When Al₇Zn₃Re₂₀ (space group P4/mmm) is calculated with r2SCAN, the mean atomic volume is 14.2 Å^3/atom.